Within rev-vdW-DF2, O2 adsorbed on Ir(211) precovered with 9.1 O per nm² (1.09 nm² cell) (remark: the layer rearranges into a higher form than its reference, and a lower one may exist; the layer has a lower arrangement that the search missed; the search may have missed a lower arrangement of the layer) is found to have a d_min(O–Ir), adsorbate O to surface Ir of 1.99 Å and an intra-adsorbate O–O bond length of 1.40 Å.